Calculated properties

compound & space group & method & remark & ΔE relative to P2/m [meV/atom] \\
\hline
SnSTe & No. 166 & HSE06 & doubtful: it includes the strain energy of another functional's geometry & 56.92 \\